DFT results

Compound & Symmetry & Method & Remark & Total-energy difference E − E_P3121 [meV/atom] \\
\hline
Se & Pbam & r2SCAN+D3(BJ) & doubtful: it includes the strain energy of another functional's geometry & 178.1 \\
rutile TiO2 & P42/mnm & PBE & - & -9.74 \\